Simulation summary

According to RPBE//r2SCAN+rVV10, the etch step (*O)SiF3 + HF(g) → *OH + SiF4(g) (HF breaking the last Si-O back bond) on SiO2(101) surface in the α-cristobalite phase with a silanol number of 4.9 OH/nm² (single silanols) (1.63 nm² slab model) (remark: r2SCAN+rVV10 missed its lab check on barriers) has an activation barrier relative to the adsorbed reactants of 1.24 eV, a transition-state energy relative to the separated reactants of 0.97 eV and a reverse activation barrier with respect to the adsorbed final state of 1.15 eV.
At the HSE06-D3(BJ)//r2SCAN+rVV10 level, the reaction Cl* + H* → HCl(g) (recombinative desorption) at neighbouring atoms of two dimers in one row (Si-Cl and Si-H) on otherwise H-covered silicon(001)-2×1, strained by −3.0% in-plane (lateral cell area of 2.22 nm²) (remark: r2SCAN+rVV10 missed its lab check on barriers; a state with two lone dangling bonds may have a lower, spin-polarized form; the saddle may be that of another motion) shows a forward activation energy of 3.02 eV, an Eb,rev referenced to the adsorbed products of 0.01 eV and an Ea,overall incl. desorption (largest energy increase from any state to a later one) of 3.20 eV.